According to HISS, interstitial H adjacent to N incorporated on the O sublattice in bixbyite In<sub>2</sub>O<sub>3</sub> (Ia-3, no. 206) (spin-polarized, total moment 0 μB at charge state +2 and 1 μB at charge state +1, not the lowest-energy structure but a metastable one at charge state +2) (remark: one charge is never the lowest (negative U); a lower electronic state was found; such values missed their lab check) has an E<sub>rel</sub> (q = +2, from the q = +1 geometry) of 2.41 eV.

At the r2SCAN+rVV10 level, a pair of identically oriented GaSe monolayers undergoing interlayer slip from AbbA BccB to AbbA CaaC stacking (anion sites in capitals, lowest plane first, at a biaxial strain of -4%) (remark: not checked against measurements) shows a 2D elastic stiffness constant C<sub>11</sub> of the monolayer of 111.3 N/m and a 2D elastic stiffness constant C<sub>12</sub> of the monolayer of 31.4 N/m.

At the r2SCAN+rVV10 on rescaled rev-vdW-DF2 geometries level, As substituting for one Ru atom in the first layer of the Ru(10-11) surface (remark: the same calculation in rev-vdW-DF2 missed its lab check on pure metals) shows a substitution energy of As for Ru (As referenced to gas-phase AsH<sub>3</sub> minus 3/2 H<sub>2</sub>, Ru to solid Ru) of -2.60 eV and a seg. energy (ref. like site at depth 4.4 Å, negative favors this site) of -2.74 eV.

According to HSE06, Al on Zr's site next to W on Hf's site in HfZrO4 (Pc) (an ordered alloy, in its lowest form at each charge) (remark: not checked against measurements) has a formation enthalpy change ΔH<sub>f</sub> of the defect (q = +1, E<sub>F</sub> = E<sub>VBM</sub>) at -1.5% hydrostatic volumetric strain of -163 meV, a change in defect formation energy at -2% biaxial strain in the (001) plane for charge state +1, with the Fermi level at the VBM of -354 meV, a ΔE<sub>f</sub> (q = +1, E<sub>F</sub> = E<sub>VBM</sub>) at -1% strain under uniaxial stress along [100] of 40 meV and a ΔE<sub>f</sub> (q = +1, E<sub>F</sub> = E<sub>VBM</sub>) at +1% strain under uniaxial stress along [100] of -71 meV.